Simulation summary

Q: What does r²SCAN+D4 give for Ge2ClF7 in Cm, no. 8?
A: The volume is 17 Å³ per atom.

Task: estimate the r²SCAN+D3 result for Bi2RhS4Br in C2/m, no. 12.
Answer: volume 24 Å³ per atom

Task: estimate the r²SCAN result for NbNiB2 in Pnma, no. 62.
Answer: volume 10 Å³ per atom

Task: estimate the r²SCAN result for La2Au2In in P4/mbm, no. 127.
Answer: volume 27 Å³ per atom